First-principles data

Crystal & Space group & Method & Bulk modulus B [GPa] \\
\hline
AlGa$_{4}$PN$_{6}$ & R3, #146 & PET-OMat-S+D3(BJ) (machine-learned potential) & 159 \\